Calculated properties

Q: What does MACE-MPA-0 (machine-learned potential) give for CrPt₃ (P6₃/mmc)?
A: The bulk modulus B is 231 GPa.

Q: What does PBEsol give for ordered BeSn₀.₅Si₀.₅Sb₂ (I-4)?
A: The bulk modulus B is 56 GPa.

Task: estimate the SevenNet-l3i5 (machine-learned potential) result for CoFe₂Mn₂ (R3m).
Answer: bulk modulus B 303 GPa

Q: What does PET-OMAD-S (machine-learned potential) give for ordered W₀.₃₇₅Mo₀.₆₂₅ (Pmm2)?
A: The bulk modulus B is 273 GPa.

Task: estimate the r2SCAN result for AgGaSe₃Zn (P1).
Answer: bulk modulus B 60 GPa

Q: What does SevenNet-0 (machine-learned potential) give for Mo₄Pt₄Ru₄TaW₃ (Immm)?
A: The bulk modulus B is 289 GPa.

Task: estimate the MACE-MPA-0+D3(BJ) (machine-learned potential) result for I₆MgPb₂ (C2/m).
Answer: bulk modulus B 14 GPa

Q: What does PBEsol+D3(BJ) give for Al₂O₆PbSr (Fm-3m)?
A: The bulk modulus B is 171 GPa.

Q: What does SevenNet-0 (machine-learned potential) give for Ga₂PdSc₄Zn (R-3m)?
A: The bulk modulus B is 80 GPa.

Task: estimate the PBEsol result for ZnN6 (C2).
Answer: bulk modulus B 17 GPa

Task: estimate the r2SCAN result for Ca₄Po₃Te (Pm-3m).
Answer: bulk modulus B 36 GPa

Task: estimate the r2SCAN result for CoFe₅Rh₂ (I4/mmm).
Answer: bulk modulus B 206 GPa